r²SCAN on r²SCAN+rVV10 geometries run on pristine monoclinic HfO2(001), surface Hf atom (bonded to 5 O, and to O of the adsorbate; 0.9 Å below the adsorbate-free surface's top heavy atom) beside intact adsorbed hexafluoroacetylacetone (enol), coverage 0.95 per nm² (remark: the surface is metastable, as it has a lower form; at best metastable, as a reacted form is lower; a bond of the surface opens) finished: ground-state QTAIM charge of Hf = 2.65 e, QTAIM charge of Hf in the presence of the core hole, including the hole's charge = 2.78 e